PET-MAD-S 1.6 (machine-learned potential) run on Ga2Ir (space group P-62m) finished: Voigt–Reuss–Hill shear modulus = 50.19 GPa, E_VRH = 136.2 GPa, elastic stiffness constant C11 = 235.5 GPa, elastic stiffness constant C12 = 168.2 GPa, elastic stiffness constant C13 = 100.5 GPa, elastic stiffness constant C33 = 227.1 GPa
SevenNet-l3i5 (machine-learned potential) run on GaMn2AgTe4 (space group I-42m) finished: Voigt–Reuss–Hill shear modulus = 13.41 GPa, E_VRH = 36.26 GPa, polycrystalline Poisson's ratio ν (Hill average) = 0.352, longitudinal acoustic velocity (polycrystalline average) = 3.367 km s⁻¹, polycrystalline transverse sound velocity = 1.610 km s⁻¹, ΘD (elastic) = 169.8 K
DFT (PBEsol) run on Y2MgO4 (space group Imma) finished: Voigt–Reuss–Hill shear modulus = 39.49 GPa, E_VRH = 107.7 GPa, polycrystalline Poisson's ratio ν (Hill average) = 0.364, longitudinal acoustic velocity (polycrystalline average) = 6.354 km s⁻¹, polycrystalline transverse sound velocity = 2.940 km s⁻¹
DFT (PBEsol) run on Al3CuTi (space group I4mm) finished: Voigt–Reuss–Hill shear modulus = 44.05 GPa, E_VRH = 117.0 GPa, elastic stiffness constant C11 = 181.1 GPa, elastic stiffness constant C12 = 58.35 GPa, elastic stiffness constant C13 = 103.7 GPa, elastic stiffness constant C33 = 125.8 GPa
PET-OMAD-S (machine-learned potential) run on AlInSc2N4 (space group P2/m) finished: Voigt–Reuss–Hill shear modulus = 120.6 GPa, E_VRH = 302.9 GPa, polycrystalline Poisson's ratio ν (Hill average) = 0.256, longitudinal acoustic velocity (polycrystalline average) = 8.168 km s⁻¹, polycrystalline transverse sound velocity = 4.679 km s⁻¹, ΘD (elastic) = 699.2 K
hybrid DFT (HSE06) run on CaYB2O6 (space group R-3) finished: Voigt–Reuss–Hill shear modulus = 40.55 GPa, E_VRH = 107.0 GPa, elastic stiffness constant C11 = 183.6 GPa, elastic stiffness constant C12 = 80.79 GPa, elastic stiffness constant C13 = 70.03 GPa, elastic stiffness constant C33 = 111.6 GPa
PET-OMat-S+D3(BJ) (machine-learned potential) run on Zn3Hg3Se4Te2 (space group Cm) finished: Voigt–Reuss–Hill shear modulus = 16.92 GPa, E_VRH = 45.53 GPa, polycrystalline Poisson's ratio ν (Hill average) = 0.346, longitudinal acoustic velocity (polycrystalline average) = 3.248 km s⁻¹, polycrystalline transverse sound velocity = 1.577 km s⁻¹, ΘD (elastic) = 174.0 K
GFN1-xTB (tight binding) run on AlIn4P5 (space group R3m) finished: Voigt–Reuss–Hill shear modulus = 26.18 GPa, E_VRH = 69.55 GPa, elastic stiffness constant C11 = 105.5 GPa, elastic stiffness constant C12 = 51.69 GPa, elastic stiffness constant C13 = 44.15 GPa, elastic stiffness constant C33 = 117.6 GPa
MACE-MPA-0 (machine-learned potential) run on BeCdSe2 (space group Pna21) finished: Voigt–Reuss–Hill shear modulus = 26.29 GPa, E_VRH = 68.30 GPa, largest normal-mode wavenumber at the simulation cell's Brillouin-zone center = 484.5 cm^-1, polycrystalline Poisson's ratio ν (Hill average) = 0.299, longitudinal acoustic velocity (polycrystalline average) = 4.258 km s⁻¹, polycrystalline transverse sound velocity = 2.281 km s⁻¹
DFT (PBEsol) run on AlPd2La (space group Pmmn) finished: Voigt–Reuss–Hill shear modulus = 18.68 GPa, E_VRH = 52.28 GPa, polycrystalline Poisson's ratio ν (Hill average) = 0.399, longitudinal acoustic velocity (polycrystalline average) = 3.803 km s⁻¹, polycrystalline transverse sound velocity = 1.557 km s⁻¹, ΘD (elastic) = 192.0 K
PET-MAD-S 1.6 (machine-learned potential) run on ZnZr2Mg2 (space group I4/mmm) finished: Voigt–Reuss–Hill shear modulus = 24.15 GPa, E_VRH = 64.16 GPa, elastic stiffness constant C11 = 92.77 GPa, elastic stiffness constant C12 = 50.98 GPa, elastic stiffness constant C13 = 56.71 GPa, elastic stiffness constant C33 = 61.59 GPa
PET-OMat-S (machine-learned potential) run on Cd3MgS2Se2 (space group P3m1) finished: Voigt–Reuss–Hill shear modulus = 16.46 GPa, E_VRH = 44.39 GPa, elastic stiffness constant C11 = 72.13 GPa, elastic stiffness constant C12 = 40.78 GPa, elastic stiffness constant C13 = 33.29 GPa, elastic stiffness constant C33 = 78.93 GPa
SevenNet-l3i5 (machine-learned potential) run on CdLi2SiSeTe3 (space group Cm) finished: Voigt–Reuss–Hill shear modulus = 11.22 GPa, E_VRH = 29.58 GPa, polycrystalline Poisson's ratio ν (Hill average) = 0.318, longitudinal acoustic velocity (polycrystalline average) = 3.098 km s⁻¹, polycrystalline transverse sound velocity = 1.602 km s⁻¹, ΘD (elastic) = 173.3 K
PET-OMat-S (machine-learned potential) run on ZrTa2Si6 (space group C222) finished: Voigt–Reuss–Hill shear modulus = 116.5 GPa, E_VRH = 281.8 GPa, polycrystalline Poisson's ratio ν (Hill average) = 0.209, longitudinal acoustic velocity (polycrystalline average) = 6.502 km s⁻¹, polycrystalline transverse sound velocity = 3.944 km s⁻¹, ΘD (elastic) = 522.5 K
DFT (PBEsol) run on GaInSe3 (space group P63/mmc) finished: Voigt–Reuss–Hill shear modulus = 16.65 GPa, E_VRH = 45.84 GPa, elastic stiffness constant C11 = 82.20 GPa, elastic stiffness constant C12 = 68.90 GPa, elastic stiffness constant C13 = 35.52 GPa, elastic stiffness constant C33 = 112.6 GPa
PET-OMat-S (machine-learned potential) run on NbSi2C3 (space group Imm2) finished: Voigt–Reuss–Hill shear modulus = 77.54 GPa, E_VRH = 204.8 GPa, polycrystalline Poisson's ratio ν (Hill average) = 0.321, longitudinal acoustic velocity (polycrystalline average) = 8.197 km s⁻¹, polycrystalline transverse sound velocity = 4.213 km s⁻¹, ΘD (elastic) = 618.3 K